Simulation summary

RuThSi$_3$ (I4mm), germanium substitutional on silicon (Ge$_{Si}$) (4-fold site), 1 out of 15 by HSE06 => electronic DOS in a window of about ±0.4 eV centered on the Fermi energy 0.279 states/eV per atom
ZnScMg$_2$ (P4mm), cadmium substitutional on zinc (Cd$_{Zn}$), 1 out of 8 by BEEF-vdW => electronic DOS in a window of about ±0.4 eV centered on the Fermi energy 0.720 states/eV per atom
Pt$_8$Co$_7$Fe (C2/m) by r²SCAN => electronic DOS in a window of about ±0.4 eV centered on the Fermi energy 0.774 states/eV per atom, spin polarization near the Fermi level -59.16 %, largest on-site spin moment 3.281 μ_B
Pd$_4$HfCa$_3$ (P4/mmm), neutral palladium monovacancy (V$_{Pd}$) (8-fold site), 32-atom simulation cell by LAK (remark: doubtful) => electronic DOS in a window of about ±0.4 eV centered on the Fermi energy 0.490 states/eV per atom